Computed values

| Formula | Case | Theory | Remark | ¹⁷O quadrupole coupling constant (C_Q) [MHz] |
|---|---|---|---|---|
| amorphous In-Zn-O with In:Zn = 1:1 | O atom (bonded to 1 In and 2 Zn; 3.56 Å from the defect) at interstitial H (charge -1; as a hydroxyl; nearest metals Zn at 2.4 Å, Zn at 2.4 Å, Zn at 2.5 Å, In at 2.7 Å and In at 3.0 Å) | HSE06 on r2SCAN geometries | such values missed their lab check; a learned potential made the glass; it may ionize in a larger cell; metals trap two of the electrons, and in HSE06 such forms are almost never as stable as charge +1 | 4.30 |